Calculated properties

According to r²SCAN+rVV10, Ag2LaSe4Sn [P2/m] has an Im ε_inter at ħω = 3 eV of 11 and an Im ε_inter at ħω = 5 eV of 10. At the r2SCAN level, Ir3La2P4Ru [P-4m2] shows an Im ε_inter at ħω = 0.5 eV of 30, an Im ε_inter at ħω = 0.75 eV of 24, an Im ε_inter at ħω = 1 eV of 21, an Im ε_inter at ħω = 1.25 eV of 18, an Im ε_inter at ħω = 1.5 eV of 15 and an Im ε_inter at ħω = 2 eV of 14. At the r²SCAN+rVV10 level, In2NiSnTe [P4/mmm] shows an Im ε_inter at ħω = 0.5 eV of 24, an Im ε_inter at ħω = 0.75 eV of 29, an Im ε_inter at ħω = 1 eV of 25, an Im ε_inter at ħω = 1.25 eV of 26, an Im ε_inter at ħω = 1.5 eV of 29 and an Im ε_inter at ħω = 2 eV of 37. According to r2SCAN, AgSnZr2 [P4/mmm] has an Im ε_inter at ħω = 3 eV of 12 and an Im ε_inter at ħω = 5 eV of 12. At the r2SCAN level, MgHf2Pd3 [P4/mmm] shows an Im ε_inter at ħω = 3 eV of 5.8 and an Im ε_inter at ħω = 5 eV of 11. At the r2SCAN level, Ir3La2Ta [R-3m] shows an Im ε_inter at ħω = 0.5 eV of 41, an Im ε_inter at ħω = 0.75 eV of 31, an Im ε_inter at ħω = 1 eV of 24, an Im ε_inter at ħω = 1.25 eV of 22, an Im ε_inter at ħω = 1.5 eV of 21 and an Im ε_inter at ħω = 2 eV of 22. At the r2SCAN level, CoIr4V4 [I4/mmm] shows an Im ε_inter at ħω = 0.5 eV of 68, an Im ε_inter at ħω = 0.75 eV of 47, an Im ε_inter at ħω = 1 eV of 45, an Im ε_inter at ħω = 1.25 eV of 48, an Im ε_inter at ħω = 1.5 eV of 45 and an Im ε_inter at ħω = 2 eV of 47. According to r2SCAN, AlGaTi4 [C2/m] has an Im ε_inter at ħω = 0.5 eV of 51, an Im ε_inter at ħω = 0.75 eV of 40, an Im ε_inter at ħω = 1 eV of 40, an Im ε_inter at ħω = 1.25 eV of 35, an Im ε_inter at ħω = 1.5 eV of 28 and an Im ε_inter at ħω = 2 eV of 23. At the r2SCAN level, Pd7Pt2In3 [Fmmm] shows an Im ε_inter at ħω = 0.5 eV of 38, an Im ε_inter at ħω = 0.75 eV of 26, an Im ε_inter at ħω = 1 eV of 27, an Im ε_inter at ħω = 1.25 eV of 32, an Im ε_inter at ħω = 1.5 eV of 29 and an Im ε_inter at ħω = 2 eV of 21. According to r2SCAN, CoAsTe [Pmn21] has an Im ε_inter at ħω = 3 eV of 23 and an Im ε_inter at ħω = 5 eV of 9.8. According to r2SCAN, Au5La6Ru [Immm] has an Im ε_inter at ħω = 0.5 eV of 80, an Im ε_inter at ħω = 0.75 eV of 34, an Im ε_inter at ħω = 1 eV of 21, an Im ε_inter at ħω = 1.25 eV of 15, an Im ε_inter at ħω = 1.5 eV of 16 and an Im ε_inter at ħω = 2 eV of 22. At the r2SCAN level, Pt12Y3Zn [P4/mmm] shows an Im ε_inter at ħω = 3 eV of 16 and an Im ε_inter at ħω = 5 eV of 10. At the r2SCAN level, MgPd12Sc3 [P4/mmm] shows an Im ε_inter at ħω = 3 eV of 12 and an Im ε_inter at ħω = 5 eV of 6.8. At the r2SCAN level, CMgZr2 [R-3m] shows an Im ε_inter at ħω = 3 eV of 10 and an Im ε_inter at ħω = 5 eV of 7.8. At the r2SCAN level, InLa2Pt2 [P4/mbm] shows an Im ε_inter at ħω = 0.5 eV of 85, an Im ε_inter at ħω = 0.75 eV of 55, an Im ε_inter at ħω = 1 eV of 31, an Im ε_inter at ħω = 1.25 eV of 17, an Im ε_inter at ħω = 1.5 eV of 16 and an Im ε_inter at ħω = 2 eV of 14. According to r2SCAN, Ba2IrGa3 [P63/mmc] has an Im ε_inter at ħω = 3 eV of 12 and an Im ε_inter at ħω = 5 eV of 6.8. According to r2SCAN, Ag9Al2Ga [P4/mmm] has an Im ε_inter at ħω = 0.5 eV of 33, an Im ε_inter at ħω = 0.75 eV of 33, an Im ε_inter at ħω = 1 eV of 14, an Im ε_inter at ħω = 1.25 eV of 12, an Im ε_inter at ħω = 1.5 eV of 13 and an Im ε_inter at ħω = 2 eV of 7.6. According to r2SCAN, AuIrZn [P4/nmm] has an Im ε_inter at ħω = 3 eV of 15 and an Im ε_inter at ħω = 5 eV of 7.0. According to r2SCAN, FePdSc2 [P4/mmm] has an Im ε_inter at ħω = 3 eV of 10 and an Im ε_inter at ħω = 5 eV of 9.2. At the r2SCAN level, Ga5Sc6Zn [Cmmm] shows an Im ε_inter at ħω = 3 eV of 16 and an Im ε_inter at ħω = 5 eV of 8.3. According to r2SCAN, Hf2TiGa [P4/mmm] has an Im ε_inter at ħω = 3 eV of 14 and an Im ε_inter at ħω = 5 eV of 8.8. At the r2SCAN level, Al2MgMnPt4 [R-3m] shows an Im ε_inter at ħω = 0.5 eV of 53, an Im ε_inter at ħω = 0.75 eV of 19, an Im ε_inter at ħω = 1 eV of 11, an Im ε_inter at ħω = 1.25 eV of 13, an Im ε_inter at ħω = 1.5 eV of 13 and an Im ε_inter at ħω = 2 eV of 8.6. At the r2SCAN level, Zr6Ni20P13 [P-6] shows an Im ε_inter at ħω = 0.5 eV of 67, an Im ε_inter at ħω = 0.75 eV of 38, an Im ε_inter at ħω = 1 eV of 32, an Im ε_inter at ħω = 1.25 eV of 28, an Im ε_inter at ħω = 1.5 eV of 24 and an Im ε_inter at ħω = 2 eV of 18. According to r2SCAN, Sc3Au2In [P-3m1] has an Im ε_inter at ħω = 0.5 eV of 69, an Im ε_inter at ħω = 0.75 eV of 35, an Im ε_inter at ħω = 1 eV of 26, an Im ε_inter at ħω = 1.25 eV of 25, an Im ε_inter at ħω = 1.5 eV of 21 and an Im ε_inter at ħω = 2 eV of 16. According to r2SCAN, Ag5Mg6 [Immm] has an Im ε_inter at ħω = 0.5 eV of 135, an Im ε_inter at ħω = 0.75 eV of 48, an Im ε_inter at ħω = 1 eV of 23, an Im ε_inter at ħω = 1.25 eV of 13, an Im ε_inter at ħω = 1.5 eV of 9.8 and an Im ε_inter at ħω = 2 eV of 11. According to r2SCAN, ZrNi2Pt [P4/mmm] has an Im ε_inter at ħω = 3 eV of 30 and an Im ε_inter at ħω = 5 eV of 8.4. At the r2SCAN level, Au2PdSn [I-4m2] shows an Im ε_inter at ħω = 0.5 eV of 31, an Im ε_inter at ħω = 0.75 eV of 33, an Im ε_inter at ħω = 1 eV of 20, an Im ε_inter at ħω = 1.25 eV of 30, an Im ε_inter at ħω = 1.5 eV of 27 and an Im ε_inter at ħω = 2 eV of 17. At the r2SCAN level, ScPd6Sb2 [C2/m] shows an Im ε_inter at ħω = 0.5 eV of 58, an Im ε_inter at ħω = 0.75 eV of 46, an Im ε_inter at ħω = 1 eV of 37, an Im ε_inter at ħω = 1.25 eV of 27, an Im ε_inter at ħω = 1.5 eV of 19 and an Im ε_inter at ħω = 2 eV of 15. According to r2SCAN, PPdSn [P21/c] has an Im ε_inter at ħω = 3 eV of 22 and an Im ε_inter at ħω = 5 eV of 7.4. At the r2SCAN level, Al8GaRh2 [C2/m] shows an Im ε_inter at ħω = 0.5 eV of 48, an Im ε_inter at ħω = 0.75 eV of 41, an Im ε_inter at ħω = 1 eV of 37, an Im ε_inter at ħω = 1.25 eV of 32, an Im ε_inter at ħω = 1.5 eV of 30 and an Im ε_inter at ħω = 2 eV of 34. At the r2SCAN level, CsCl-type CdYb shows an Im ε_inter at ħω = 3 eV of 11 and an Im ε_inter at ħω = 5 eV of 3.8. At the r²SCAN+rVV10 level, Ba2PPtRu [P4/nmm] shows an Im ε_inter at ħω = 0.5 eV of 26, an Im ε_inter at ħω = 0.75 eV of 25, an Im ε_inter at ħω = 1 eV of 12, an Im ε_inter at ħω = 1.25 eV of 12, an Im ε_inter at ħω = 1.5 eV of 11 and an Im ε_inter at ħω = 2 eV of 7.6.